Calculated properties

Li₂Na₂K₄TeSe₃ [Fmm2] was studied in optB88-vdW, where its ΔH_mix relative to K₂NaLiTe₂ (P4̄m2) and K₂NaLiSe₂ (P4̄m2) equals 8.988 meV per atom.